crystal & space group & method & remark & mixing energy relative to Ba3In2Bi4 and Ba3In2Sb4 in the C2/m structure [meV atom⁻¹] \\
\hline
Ba3In2Bi2Sb2 & Cm & AM05 & doubtful: it includes the strain energy of another functional's geometry & 2.795 \\